1. Sr2CaAl9 [R-3m]: r2SCAN C_abs/V of a small sphere in water (400–700 nm) 12 μm²/μm³, C_abs/V of a small sphere in water (700–1350 nm) 3.5 μm²/μm³
2. LaPd4CuSb2 [#166]: r2SCAN C_abs/V of a small sphere in water (400–700 nm) 23 μm²/μm³, C_abs/V of a small sphere in water (700–1350 nm) 6.0 μm²/μm³
3. La4Ni3Pd [#25]: r2SCAN C_abs/V of a small sphere in water (400–700 nm) 16 μm²/μm³, C_abs/V of a small sphere in water (700–1350 nm) 5.7 μm²/μm³
4. ZrPdAuZn [F-43m]: r2SCAN C_abs/V of a small sphere in water (400–700 nm) 21 μm²/μm³, C_abs/V of a small sphere in water (700–1350 nm) 7.2 μm²/μm³
5. LaYGe2 [#38]: r2SCAN C_abs/V of a small sphere in water (400–700 nm) 12 μm²/μm³, C_abs/V of a small sphere in water (700–1350 nm) 6.7 μm²/μm³
6. Mg2RhZn [#6]: r2SCAN C_abs/V of a small sphere in water (400–700 nm) 18 μm²/μm³, C_abs/V of a small sphere in water (700–1350 nm) 5.7 μm²/μm³
7. YRu3Si7 [#167]: r2SCAN C_abs/V of a small sphere in water (400–700 nm) 8.9 μm²/μm³, C_abs/V of a small sphere in water (700–1350 nm) 7.4 μm²/μm³
8. Yb3Ag2 [P4/mbm]: r2SCAN C_abs/V of a small sphere in water (400–700 nm) 27 μm²/μm³, C_abs/V of a small sphere in water (700–1350 nm) 4.0 μm²/μm³
9. Ba5AuIn4 [#123]: r2SCAN C_abs/V of a small sphere in water (400–700 nm) 36 μm²/μm³, C_abs/V of a small sphere in water (700–1350 nm) 7.2 μm²/μm³
10. Sr3Ag2Sb4 [#12]: r2SCAN+rVV10 C_abs/V of a small sphere in water (400–700 nm) 14 μm²/μm³, C_abs/V of a small sphere in water (700–1350 nm) 5.5 μm²/μm³
11. FeNiRh2 [#123]: r2SCAN C_abs/V of a small sphere in water (400–700 nm) 9.6 μm²/μm³, C_abs/V of a small sphere in water (700–1350 nm) 3.2 μm²/μm³
12. Nb3CuAl3Si2 [#189]: r2SCAN C_abs/V of a small sphere in water (400–700 nm) 11 μm²/μm³, C_abs/V of a small sphere in water (700–1350 nm) 3.4 μm²/μm³
13. Sr3Hf2ZrAs6 [#12]: r2SCAN C_abs/V of a small sphere in water (400–700 nm) 16 μm²/μm³, C_abs/V of a small sphere in water (700–1350 nm) 4.0 μm²/μm³
14. Ca2BiS [#166]: r2SCAN+rVV10 C_abs/V of a small sphere in water (400–700 nm) 26 μm²/μm³, C_abs/V of a small sphere in water (700–1350 nm) 9.3 μm²/μm³
15. Mg5Rh6Zn [#71]: r2SCAN C_abs/V of a small sphere in water (400–700 nm) 25 μm²/μm³, C_abs/V of a small sphere in water (700–1350 nm) 5.3 μm²/μm³
16. CaHfCu2 [#123]: r2SCAN C_abs/V of a small sphere in water (400–700 nm) 25 μm²/μm³, C_abs/V of a small sphere in water (700–1350 nm) 8.4 μm²/μm³
17. Ni2PdPt [#123]: r2SCAN C_abs/V of a small sphere in water (400–700 nm) 15 μm²/μm³, C_abs/V of a small sphere in water (700–1350 nm) 3.0 μm²/μm³
18. CaCu4Ga [#187]: r2SCAN C_abs/V of a small sphere in water (400–700 nm) 30 μm²/μm³, C_abs/V of a small sphere in water (700–1350 nm) 2.7 μm²/μm³
19. ScCuAl5 [#123]: r2SCAN C_abs/V of a small sphere in water (400–700 nm) 10 μm²/μm³, C_abs/V of a small sphere in water (700–1350 nm) 5.8 μm²/μm³
20. AgZn14Ga [#38]: r2SCAN C_abs/V of a small sphere in water (400–700 nm) 5.2 μm²/μm³, C_abs/V of a small sphere in water (700–1350 nm) 2.9 μm²/μm³
21. Ca6Ag2Zn [#69]: r2SCAN C_abs/V of a small sphere in water (400–700 nm) 62 μm²/μm³, C_abs/V of a small sphere in water (700–1350 nm) 5.0 μm²/μm³
22. Mg5Pt [#51]: r2SCAN C_abs/V of a small sphere in water (400–700 nm) 14 μm²/μm³, C_abs/V of a small sphere in water (700–1350 nm) 1.9 μm²/μm³
23. Heusler Au2MnIn: r2SCAN C_abs/V of a small sphere in water (400–700 nm) 21 μm²/μm³, C_abs/V of a small sphere in water (700–1350 nm) 3.7 μm²/μm³
24. Ti2RhZn [#123]: r2SCAN C_abs/V of a small sphere in water (400–700 nm) 16 μm²/μm³, C_abs/V of a small sphere in water (700–1350 nm) 5.3 μm²/μm³
25. Rh5Pt4 [#139]: r2SCAN C_abs/V of a small sphere in water (400–700 nm) 7.5 μm²/μm³, C_abs/V of a small sphere in water (700–1350 nm) 1.5 μm²/μm³
26. SrAgZnGe2 [#119]: r2SCAN C_abs/V of a small sphere in water (400–700 nm) 12 μm²/μm³, C_abs/V of a small sphere in water (700–1350 nm) 9.1 μm²/μm³
27. Mg3TaPd12 [P4/mmm]: r2SCAN C_abs/V of a small sphere in water (400–700 nm) 14 μm²/μm³, C_abs/V of a small sphere in water (700–1350 nm) 4.7 μm²/μm³
28. Y3Ru3Ge2Si [#189]: r2SCAN C_abs/V of a small sphere in water (400–700 nm) 16 μm²/μm³, C_abs/V of a small sphere in water (700–1350 nm) 3.0 μm²/μm³
29. Ta5Ir4Pd [#123]: r2SCAN C_abs/V of a small sphere in water (400–700 nm) 11 μm²/μm³, C_abs/V of a small sphere in water (700–1350 nm) 6.9 μm²/μm³
30. Ti6Ge2Sb [#189]: r2SCAN C_abs/V of a small sphere in water (400–700 nm) 15 μm²/μm³, C_abs/V of a small sphere in water (700–1350 nm) 4.4 μm²/μm³
31. rock salt cerium monoxide: r2SCAN+U C_abs/V of a small sphere in water (400–700 nm) 46 μm²/μm³, C_abs/V of a small sphere in water (700–1350 nm) 7.5 μm²/μm³
32. Ca3Zn9Al2 [#71]: r2SCAN C_abs/V of a small sphere in water (400–700 nm) 14 μm²/μm³, C_abs/V of a small sphere in water (700–1350 nm) 3.7 μm²/μm³